formula, space group, theory, remark, highest optical phonon frequency at Γ [cm⁻¹]
Hf3SnO8, P-43m, DFT (PBEsol), without LO-TO splitting, 713